Simulation summary

RbZnAs (space group #194) by GAM → V/N 30.9 A^3/atom
ordered Sr0.5Ca0.5O2 (space group #5), (001) biaxial strain, ε = -1.5% by DFT-LDA → V/N 13.0 A^3/atom
Na3BiS4 (space group #121) by PET-OMAD-S (machine-learned potential) → polycrystalline shear modulus in the Voigt-Reuss-Hill approximation 5.59 GPa, polycrystalline Young's modulus (Hill) 15.51 GPa, C11 29.00 GPa, C12 21.12 GPa, C13 20.47 GPa, C33 25.47 GPa
PdPb2 (space group #140) by PET-MAD-S 1.6 (machine-learned potential) (remark: without LO-TO splitting) → top zone-centre optical mode 134 1/cm
barium orthogermanate (Ba2GeO4) (space group #40) by GGA-PBEsol → lowest zone-centre optic mode frequency (negative when imaginary) 54.68 1/cm, ε_∞ (isotropic average) 3.654, long-wavelength refractive index n_∞ averaged over polarisation directions 1.912 [experiment: Ba2GeO4 (orthorhombic, Pnma): refractive index 1.83 (at 589 nm, least principal value)]
Ag2ZnGeS4 (space group I-42m) by GGA-PBEsol → hole effective mass (harmonic mean over directions) 0.242 m_0, polycrystalline shear modulus in the Voigt-Reuss-Hill approximation 21.83 GPa, polycrystalline Young's modulus (Hill) 59.34 GPa, C11 82.78 GPa, C12 59.16 GPa, C13 62.78 GPa
Mg3VO4 (space group #13) by PET-OMat-S (machine-learned potential) → bulk modulus B_0 150 GPa
CsRb3O4 (space group C2) by r²SCAN → heat of formation -1.12 eV atom⁻¹
ZrTiVN3 (space group #44) by GGA-PBEsol → bulk modulus B_0 283 GPa
L21 HfAu2In by AM05 (remark: doubtful) → Fermi velocity averaged over the Fermi surface 7.977 10⁵ m/s
SrAgPdSi2 (space group #119) by HSE → V/N 19.3 A^3/atom
ZnInGaSeS2Te (space group #1) by WC → V/N 25.6 A^3/atom
Fe2CuAl3 (space group P4/mmm) by TM (remark: doubtful: it includes the strain energy of another functional's geometry) → heat of formation -0.30 eV atom⁻¹
Co4Zn (space group #87), at 8 GPa by r²SCAN (remark: without LO-TO splitting) → top zone-centre optical mode 290 1/cm
SrZrPb2O7 (space group #5) by GGA-PBEsol → electron band mass 0.35 m_0
ordered Cs0.5K0.5LiSnS2 (space group #8) by N12 (remark: doubtful: it includes the strain energy of another functional's geometry) → heat of formation -0.86 eV atom⁻¹